Simulation summary

ScTi2NiO6 (R3, no. 146) by WC -> electronic DOS in a window of about ±0.2 eV centered on the Fermi energy 0.505 states/eV per atom, spin polarization near the Fermi level -93.45 %, maximum local spin moment 1.274 μB
Hg2SeTe (I212121) by r²SCAN -> volume 32.5 Å³ per atom
MgSc2HfN4 (P2/m, no. 10) by GGA-PBEsol -> optical reflectivity at a wavelength of 589 nm 31.57 %, 589 nm refractive index 3.223, 193 nm refractive index 2.643, absorption index k at 193 nm 1.772
VWB4 (Pmmm, no. 47), -2% uniaxial strain along [100] by DFT-LDA -> electronic DOS in a window of about ±0.2 eV centered on the Fermi energy 0.466 states/eV per atom
RbBrI6 (R-3m) by HSE (remark: doubtful) -> median energy of optical excitations 3.748 eV
In5AlP4Bi2 (P3m1, no. 156) by SevenNet-l3i5 (machine-learned potential) (remark: without LO-TO splitting) -> highest Γ-point phonon frequency 406 cm^-1
SrSn2Sb2 (R-3m, no. 166) by mBEEF -> enthalpy of formation -0.43 eV per atom
HfTi3O8 (Cm), -1% biaxial strain in the (100) plane by GGA-PBEsol -> volume 12.0 Å³ per atom
Cd5Hg2S7 (R3m, no. 160) by PET-OMat-S (machine-learned potential) -> Hill shear modulus 17.63 GPa, Young's modulus (Voigt–Reuss–Hill average) 47.54 GPa, single-crystal elastic constant C11 81.54 GPa, single-crystal elastic constant C12 40.27 GPa, single-crystal elastic constant C13 34.93 GPa, single-crystal elastic constant C33 86.27 GPa
SrNiAgSi (R3m) by r²SCAN -> volume 20.7 Å³ per atom
La12Pb3Al (P4/mmm, no. 123) by PET-MAD-S 1.6 (machine-learned potential) (remark: without LO-TO splitting) -> highest Γ-point phonon frequency 199 cm^-1
Cr2Co5Ni (I4/mmm, no. 139) by HSE -> electronic DOS in a window of about ±0.2 eV centered on the Fermi energy 0.161 states/eV per atom, spin polarization near the Fermi level 2.39 %, maximum local spin moment 2.990 μB
K3Na2AuO2Te (P-4m2, no. 115), +1% biaxial strain in the (001) plane by GGA-PBEsol -> m_h* (harmonic average over directions) 1.411 mₑ, strain energy 0.766 meV atom⁻¹, average in-plane normal stress (+ tensile, − compressive) 0.517 GPa
RbCdBiBr6 (P312) by PET-OMAD-S (machine-learned potential) -> volume 37.7 Å³ per atom
Bi2S3 (P31c), -0.8% biaxial strain in the (0001) plane by GGA-PBEsol -> m_h* (harmonic average over directions) 0.462 mₑ, strain energy 0.768 meV atom⁻¹, average in-plane normal stress (+ tensile, − compressive) -0.584 GPa
CuNiS2 (P63/mmc, no. 194) by MACE-MPA-0 (machine-learned potential) -> enthalpy of formation -0.20 eV per atom
La2Cu3Al4Ge (P-4m2), on the lattice of La2Au3Al4Ge by mBEEF -> electronic DOS in a window of about ±0.2 eV centered on the Fermi energy 0.412 states/eV per atom
SrPb5Te6 (C2/m, no. 12) by r²SCAN -> enthalpy of formation -0.76 eV per atom
Ag8Ni (I4/mmm, no. 139), -1.5% biaxial strain in the (001) plane by MVS -> theoretical VBM–CBM gap 0.00 eV
SrZn7O8 (P3m1, no. 156) by GGA-PBEsol -> theoretical VBM–CBM gap 0.91 eV
fluorite-type SnO2 (Fm-3m, no. 225) by rev-vdW-DF2 -> enthalpy of formation -1.61 eV per atom; vs expt.: SnO2 (cassiterite, P42/mnm): formation enthalpy -577.63 kJ/mol (298 K)
NbCrMo2C2N2 (P-3m1) by optPBE-vdW -> electronic DOS in a window of about ±0.4 eV centered on the Fermi energy 0.428 states/eV per atom
C5H9Br4Hg2NO2 (P1, no. 1) by r²SCAN+D3(BJ) (remark: doubtful) -> m_h* (harmonic average over directions) 1.627 mₑ
Ba2SrRuO6 (I4/m, no. 87) by mBEEF -> magnetization M 0.20 μ_B/atom